Simulation summary

With DD-RSH-CAM, we obtain for the point defect P_Ti in anatase (TiO₂) a shortest P–O separation, defect charge +1 of 1.69 Å, an off-center displacement of P (charge state +1) of 0.00 Å, a shortest P–O separation, defect charge 0 of 1.69 Å and an off-center displacement of P (charge state 0) of 0.01 Å.
Calculations on the point defect Pᵢ in tetragonal HfO₂ with HSE06 hybrid DFT (remark: this charge state isn't settled) yield a shortest P–O separation, defect charge +5 of 1.65 Å, a shortest P–O separation, defect charge -1 of 1.69 Å and a shortest P–O separation, defect charge -2 of 1.69 Å.
With r2SCAN meta-GGA, we obtain for the point defect P_O in beta-Ga₂O₃ (on the 4i site with 3 Ga neighbours at a mean 1.87 Å) a shortest P–O separation, defect charge +5 of 1.59 Å, an off-center displacement of P (charge state +5) of 1.33 Å, a shortest P–O separation, defect charge +1 of 1.75 Å, an off-center displacement of P (charge state +1) of 0.54 Å, a shortest P–Ga separation, defect charge 0 of 2.17 Å and an off-center displacement of P (charge state 0) of 0.25 Å.
Calculations on the point defect P_Zr in HfZrO₄ (P2₁, no. 4) (an ordered alloy) with r2SCAN meta-GGA yield a shortest P–O separation, defect charge +1 of 1.56 Å, an off-center displacement of P (charge state +1) of 0.27 Å, a shortest P–O separation, defect charge -1 of 1.66 Å and an off-center displacement of P (charge state -1) of 0.58 Å.
Calculations on the point defect P_Be in wurtzite BeO (P6₃mc, no. 186) with r2SCAN meta-GGA yield a shortest P–O separation, defect charge +3 of 1.55 Å, an off-center displacement of P (charge state +3) of 0.01 Å, a shortest P–O separation, defect charge +1 of 1.65 Å, an off-center displacement of P (charge state +1) of 0.13 Å, a shortest P–O separation, defect charge 0 of 1.76 Å and an off-center displacement of P (charge state 0) of 0.41 Å.